Formula, System, Functional, Remark, Energy barrier with respect to the adsorbed state [eV]
bare TiN(100) slab, "reaction [C6H5O3P]H* + Ru(EtCp)2 → [C6H5O3P]Ru(EtCp)* + EtCpH (Ru(EtCp)2 = bis(ethylcyclopentadienyl)ruthenium) at a full inhibitor layer of phenylphosphonic acid (bound by PhPO3H2 → PC6H6O3* + ½ H2; 4.5 per nm²), 1.78 nm² cell", rev-vdW-DF2//r²SCAN+rVV10, "not checked against measurements; from a constrained structure, not a true saddle; its electronic state is in doubt", 7.33